DFT results

According to r2SCAN, the 90° Shockley partial in ZnTe [F-43m] (Burgers vector 1/6⟨112⟩, line along ⟨110⟩, glide plane (111), lowest core structure found, dipole array with cores 20 Å apart) (remark: not checked against measurements) has a lowest change in an atom's Voronoi volume from the bulk (at the Zn core) of -5.9 % and a highest change in an atom's Voronoi volume from the bulk (at the Zn core) of 9.7 %.
According to RPBE, the 1/2⟨110⟩ 60-degree dislocation in cubic Ni [Fm-3m] (b ∥ ⟨110⟩ with b = 1/2⟨110⟩, ξ ∥ ⟨110⟩, (111) glide plane, periodic array of dipoles with cores spaced 21 Å) (remark: not checked against measurements) has a lowest change in an atom's Voronoi volume from the bulk (at the core) of -3.2 %, a highest change in an atom's Voronoi volume from the bulk (at the core) of 6.8 % and a width holding 25% to 75% of the edge component's slip of 9.4 Å.
At the r2SCAN level, the mixed threading dislocation in hexagonal InN [P63mc] (Burgers vector 1/3⟨11-23⟩, line along [0001], glide plane (1-100), core structure: 5/7 ring, dipole array with cores 21 Å apart) (remark: not checked against measurements) shows a lowest change in an atom's Voronoi volume from the bulk (at the core) of -9.9 % and a highest change in an atom's Voronoi volume from the bulk (at the core) of 12.1 %.
According to r2SCAN, the extrinsic Frank partial in cubic AlAs [F-43m] (partial with b = 1/3⟨111⟩ bounding a (111) stacking fault, ξ ∥ ⟨110⟩, lowest-energy core of those found, dipole supercell with cores 19 Å apart) (remark: not checked against measurements) has a lowest change in an atom's Voronoi volume from the bulk (at the Al core) of -10.0 % and a highest change in an atom's Voronoi volume from the bulk (at the Al core) of 11.2 %.
At the PBEsol level, the prismatic ⟨a⟩ edge dislocation in Hf [P63/mmc] (Burgers vector 1/3⟨11-20⟩, line along [0001], glide plane (1-100), dipole array with cores 24 Å apart) (remark: not checked against measurements) shows a lowest change in an atom's Voronoi volume from the bulk (at the core) of -4.8 %, a highest change in an atom's Voronoi volume from the bulk (at the core) of 11.9 % and a width holding 25% to 75% of the edge component's slip of 10.7 Å.
According to PBEsol, the edge dislocation with a ⟨100⟩ Burgers vector in cubic Ta [Im-3m] (slip vector ⟨100⟩ on (011), line sense along ⟨011⟩, dipole configuration with 23 Å between the two cores) (remark: not checked against measurements) has a lowest change in an atom's Voronoi volume from the bulk (at the core) of -10.0 % and a highest change in an atom's Voronoi volume from the bulk (at the core) of 23.5 %.
According to r2SCAN, the Shockley partial of 30° character in cubic InAs [F-43m] (Burgers vector 1/6⟨112⟩, line along ⟨110⟩, glide plane (111), core structure: glide set, with its core atoms paired along the line, dipole array with cores 21 Å apart) (remark: not checked against measurements) has a lowest change in an atom's Voronoi volume from the bulk (at the In core) of -4.1 % and a highest change in an atom's Voronoi volume from the bulk (at the In core) of 7.9 %.
According to PBEsol, the edge dislocation with a ⟨100⟩ Burgers vector in cubic W [Im-3m] (slip vector ⟨100⟩ on (011), line sense along ⟨011⟩, dipole configuration with 20 Å between the two cores) (remark: not checked against measurements) has a lowest change in an atom's Voronoi volume from the bulk (at the core) of -5.7 % and a highest change in an atom's Voronoi volume from the bulk (at the core) of 24.5 %.